We ran HSE06 hybrid DFT on As1 O8 Sc2 V1 (I-4m2, No. 119) and found that its computed band gap is 4.8 eV.

When the potassium titanium sulfide KTi4S8 (I4/m, No. 87) is calculated with r²SCAN+rVV10, the total magnetic moment per atom is 0.0 μB/atom.